We ran PBEsol ΔSCF on r2SCAN+rVV10 geometries on a surface Hf atom (bonded to 6 O, and to N of the adsorbate; 3.2 Å below the adsorbate-free surface's top heavy atom) beside intact adsorbed HNEtMe on amorphous HfO2 with 6.7 OH per nm² (coverage 0.84 per nm²) (remark: its lab check passed, but had no case like this; one small patch, and a learned potential made the glass; its calibration, in a metal, may not carry over; less sure for a transition metal in a compound) and found that its BE(Hf 4f7/2) relative to E_vac of the surface prior to adsorption (single-line experimental calibration) is 20.37 eV.